First-principles data

We ran AMSET without the carriers' screening of phonons (r2SCAN's bands fitted to HSE06's, with spin-orbit coupling) on Mg2CdZnSe4 (space group I-42m, tetragonal) and found that its AMSET-calculated electron mobility μe at 900 K is 51 cm2/V·s, its AMSET-calculated power factor (PF) at 900 K, maximised over electron concentration is 4.2 μW/(cm K²), its Seebeck coefficient calculated with AMSET at 900 K and an electron concentration of 10¹⁹ cm⁻³ is -225 μV K⁻¹, its peak n-type ZT at 900 K with an assumed lattice thermal conductivity is 0.30, its second-best-axis μn at 900 K computed with AMSET is 52 cm2/V·s and its inverse electron lifetime due to polar phonons in the impurity-free crystal at 900 K is 165.3 per ps.
When RbAu3Cd5 (space group Cmcm, orthorhombic) is calculated with r2SCAN, the ρ is 9.07 g cm⁻³, the energy above the lowest-energy combination of other phases is 21 meV atom⁻¹, the cohesive energy per atom is 2.04 eV per atom and the Fermi-level density of states is 0.35 per eV per atom.
When In7GaAs8 (space group F-43m, cubic) is calculated with r2SCAN+rVV10, the total magnetic moment per atom is 0.00 μB per atom.
When Hf3O3N2 (space group Cmcm, orthorhombic) is calculated with r2SCAN+rVV10, the theoretical VBM–CBM gap is 3.73 eV.
When Ag2CdGeS4 (space group Pna2_1, orthorhombic) is calculated with Boltzmann equation in r2SCAN, the orientation-averaged phonon thermal conductivity at 300 K from r²SCAN Boltzmann transport calculations is 0.49 W/m·K, the 300 K lattice thermal conductivity (LTC) in the lowest-κ direction from r2SCAN Boltzmann transport calculations is 0.45 W/m·K, the max-to-min anisotropy ratio of the phonon thermal conductivity at 300 K from r²SCAN BTE calculations is 1.18, the mean phonon Γ/ω at 300 K (r2SCAN BTE) is 5.51 % and the proportion of κL due to wave-like phonon tunnelling at 300 K (Boltzmann equation, r2SCAN) is 31.67 %.
When K2PaF7 (space group C2/c) is calculated with r2SCAN, the shear elastic modulus is 14 GPa and the E is 39 GPa.
We ran at 0 K, r2SCAN on ScIn3S6 (space group R3, rhombohedral) and found that its largest component of the clamped Pockels tensor is 1.32 pm/V, its maximum clamped n³r/ε (ε along the applied field) is 1.55 pm/V and its maximum clamped electro-optic figure of merit n³r is 28.6 pm/V.
When LuSb3O6 (space group R-3, rhombohedral) is calculated with r2SCAN, the average volume per atom is 16.0 Å^3/atom.